First-principles data

Within DFT (LDA), Ca3Cu7MgZn (space group R3m) (remark: doubtful: it includes the strain energy of another functional's geometry) is found to have a mixing enthalpy with respect to R-3m Ca3Cu7Zn2 and R-3m Ca3Cu7Mg2 of -3.087 meV atom⁻¹.